Simulation summary

With vdW-DF, we obtain for trigonal PtNiSn2 (P-3m1, trigonal) a volume of 20.4 Å³ per atom. With RPBE, we obtain for orthorhombic SiGe3O8 (Pmm2, orthorhombic) an energy relative to the Immm order of 3.192 meV/atom. Calculations on orthorhombic SnSiO4 (Cmmm, orthorhombic) (under biaxial strain of -0.5% in the (001) plane) with PBEsol yield an energy relative to the unstrained cell of 0.845 meV/atom and a mean in-plane stress, positive in tension of -2.141 GPa. With PET-OMat-S (machine-learned potential), we obtain for cubic RbCl (Pm-3m, cubic) (under biaxial strain of +0.5% in the (110) plane) an energy relative to the unstrained cell of 0.143 meV/atom and a mean in-plane stress, positive in tension of 0.140 GPa. Calculations on monoclinic SiGe (P21/m, monoclinic) with PBE yield an electron effective mass of 0.27 electron masses. Calculations on Re2MoO9 (Cmmm) with PBEsol (remark: doubtful) yield a density of states within about 0.4 eV of the Fermi level of 0.295 states/eV per atom. Calculations on SnGeSeTe (R3m) with LDA yield a shear modulus (Hill average) of 30.86 GPa, a Young's modulus (Hill average) of 75.64 GPa, an elastic constant C11 of 102.5 GPa, an elastic constant C12 of 23.59 GPa and an elastic constant C13 of 29.72 GPa. Calculations on hexagonal BaAgAs (P63/mmc, hexagonal) (under biaxial strain of -1.5% in the (10-10) plane) with r2SCAN yield a calculated band gap of 0.34 eV.